Computed values

Q: What does r2SCAN meta-GGA give for a V_K^{0} center (site 2 of 3) in ordered Cs0.5K1.5AuSb (Pm) (32-atom cell)?
A: The total magnetization of the cell is 0.998 μ_B and the maximum site-projected spin moment is 0.081 μ_B.

Q: What does r2SCAN+rVV10 give for a Pb_Rh center in ScZnRhO4 (Imma) (1 in 4) (remark: doubtful: the moment doesn't fit the electron count, so bands are partly filled on this k-mesh)?
A: The total magnetization of the cell is 0.866 μ_B and the maximum site-projected spin moment is 0.146 μ_B.

Q: What does mBEEF give for a Lu_W center in wolframite-type MgWO4 (P2/c) (1 in 8)?
A: The total magnetization of the cell is 3 μ_B and the maximum site-projected spin moment is 0.701 μ_B.

Task: estimate the r2SCAN meta-GGA result for a Cl_F center (next to 2 Co) in Ag2CoAlF7 weberite (1 in 28).
Answer: total magnetization of the cell 12 μ_B and maximum site-projected spin moment 2.704 μ_B

Task: estimate the SCAN+rVV10 result for a Re_Cu center in CuBC4N4 (P-43m) (1 in 4).
Answer: total magnetization of the cell 1.999 μ_B and maximum site-projected spin moment 0.980 μ_B

Task: estimate the r2SCAN+D3(BJ)-ATM result for Te substituting for I (site 2 of 2) in K2ScTlI6 (R3) (1 in 24).
Answer: total magnetization of the cell 1 μ_B and maximum site-projected spin moment 0.524 μ_B

Q: What does r2SCAN meta-GGA give for a Cr_Pt center in Bi2Pt2O7 pyrochlore (1 in 8) (remark: doubtful: the moment doesn't fit the electron count, so bands are partly filled on this k-mesh)?
A: The total magnetization of the cell is 2.141 μ_B and the maximum site-projected spin moment is 2.340 μ_B.

Task: estimate the r2SCAN meta-GGA result for a V_F^{0} center (site 3 of 3) in MgMoF5 (C2/c) (28-atom cell) (remark: not the ground state).
Answer: total magnetization of the cell 13 μ_B and maximum site-projected spin moment 2.276 μ_B